formula & symmetry & theory & result \\
\hline
In$_8$MgSr$_2$ & No. 123 & r2SCAN meta-GGA & interband ε$_2$ at 3 eV 5.3; interband ε$_2$ at 5 eV 3.9 \\
Al$_2$Au$_8$Nb & No. 12 & r2SCAN meta-GGA & colour parameter L* 83; CIELAB a* -1; CIE 1976 b* coordinate 3; chroma (C*$_{ab}$) 3 \\